First-principles data

Task: estimate the r2SCAN+rVV10 result for atomic H adsorbed on amorphous Si3N4 with 4.3 F and 4.3 NH per nm² (coverage 0.86 per nm²) (remark: one small patch, and a learned potential made the glass; the surface is metastable, as it has a lower form).
Answer: Bader charge on the adsorbate (net, positive for electron loss) 0.44 e, vacuum-level change caused by the adsorbate -0.09 eV and modulus of the adsorbate's Hirshfeld-projected spin magnetic moment 0.00 Bohr magnetons

Task: estimate the PBEsol ΔSCF on r2SCAN+rVV10 geometries result for a surface Ti atom (bonded to 5 N, and to O of the adsorbate; 0.2 Å above the adsorbate-free surface's top heavy atom) beside intact adsorbed MeCHO on clean TiN(100) (coverage 0.86 per nm²) (remark: its lab check passed, but had no case like this; its calibration, in a metal, may not carry over).
Answer: Ti 2p3/2 BE (vs. EF, one-point calibration to experiment) 455.38 eV

Q: What does DFT (LDA) give for R-stacked bilayer MoS2 sliding from the AbA BcB to the AbA CaC configuration (at -2% biaxial strain, sites lettered from the bottom, anions in capitals) (remark: not checked against measurements)?
A: The 2D elastic stiffness constant C11 of the monolayer is 169.5 N/m and the 2D elastic stiffness constant C12 of the monolayer is 37.0 N/m.

Q: What does r2SCAN-D4//ωB97X-D3(BJ) give for the gas-phase dissociative electron attachment e⁻ + TiCl(NH2)2 → Ti(NH2)2 + Cl⁻ (remark: not checked against measurements)?
A: The reaction threshold energy from thermochemistry at 0 K is 1.55 eV.

Q: What does r2SCAN-D4//ωB97X-D3(BJ) give for the gas-phase dissociative ionization e⁻ + GaMe2(NHMe) → GaMe2⁺ + NHMe + 2 e⁻ (remark: not checked against measurements)?
A: The reaction threshold energy from thermochemistry at 0 K is 9.45 eV.

Task: estimate the LAK ΔSCF on r2SCAN geometries result for a Ga atom (with a share of the trapped electrons; neighbours O at 2.01, 2.04, 2.05 and 2.13 Å; nearest metal Zn at 2.69 Å; 1.56 Å from the defect) at an O vacancy (charge 0; the missing O was bonded to 2 Ga and 1 Zn; nearest metals Zn at 1.5 Å, Ga at 1.6 Å, Ga at 2.3 Å, Ga at 2.5 Å and Ga at 3.4 Å) in amorphous In-Ga-Zn oxide (In:Ga:Zn = 2:1:1) (remark: not checked against measurements; a learned potential made the glass).
Answer: Ga 2p binding energy relative to the average for gallium in the defect-free film -0.31 eV

Q: What does DD-RSH-CAM give for substitutional Cu on the Al site in normal spinel MgAl2O4 (remark: this method missed its lab check on levels)?
A: The ZPL position for electron capture by a center of charge 0 is 5.45 eV, the relaxation energy for electron capture in charge state 0 is 1.52 eV, the average phonon energy for electron capture in charge state 0 is 80 meV, the Huang–Rhys factor (lower bound) for electron capture in the 0 charge state is 18.9, the classical barrier for nonradiative electron capture in the 0 charge state is 2.53 eV and the photoluminescence peak energy for radiative recombination of a conduction-band electron with the defect in charge state 0 is 3.92 eV.

Task: estimate the rev-vdW-DF2 on r2SCAN+rVV10 geometries result for one Xe atom in organosilicate glass (SiCOH) with CH3/Si = 1 (Si22C22O33H66 model) (remark: not checked against measurements; the glass is a bond-switching model; in some cells what the saddle joins is unconfirmed, or the barrier is only a lower bound for its path, or one of the path's saddles is unconfirmed, so the barrier may be too low, or a lower path may be missing, or the top is approximate, as no saddle converged).
Answer: activation energy for permeation, from the gas phase to the top of the easiest path through the glass (median of 5 cells) 0.52 eV and median diffusion barrier over 5 cells (highest point on the lowest-barrier path through the glass, relative to the lowest-energy site) 0.61 eV